We ran r2SCAN+rVV10 on Ag2SiO3 (Pmmn) (remark: doubtful: it includes the strain energy of another functional's geometry) and found that its E<sub>form</sub> is -1.51 eV per atom.
When orthorhombic ordered Cd<sub>0.25</sub>Hg<sub>0.75</sub>S<sub>0.25</sub>Se<sub>0.75</sub> (Amm2) is calculated with DFT-HSE06, the E<sub>form</sub> is -0.40 eV per atom.
We ran PET-OMAD-S (machine-learned potential) on monoclinic ScBiSe<sub>3</sub> (P2<sub>1</sub>/m) and found that its E<sub>form</sub> is -1.02 eV per atom.
We ran r2SCAN+rVV10 on triclinic Cu<sub>4</sub>CoSnSiS<sub>7</sub> (P1) (remark: not the ground state; doubtful: it includes the strain energy of another functional's geometry) and found that its E<sub>form</sub> is -0.56 eV per atom.
When Cu8GaSiGe (Imm2) is calculated with DFT (LDA) (remark: doubtful: it includes the strain energy of another functional's geometry), the E<sub>form</sub> is 0.01 eV per atom.
We ran DFT-r2SCAN on TaNb5Co7 (R3m) and found that its E<sub>form</sub> is -0.07 eV per atom.
When hexagonal Sc<sub>3</sub>RuGa<sub>2</sub>Al<sub>3</sub> (P-62m) is calculated with DFT-r2SCAN, the E<sub>form</sub> is -0.74 eV per atom.
When tetragonal Sc<sub>3</sub>AuIn<sub>2</sub> (P4/mmm) is calculated with vdW-DF3-opt1 (remark: doubtful: it includes the strain energy of another functional's geometry), the E<sub>form</sub> is -0.60 eV per atom.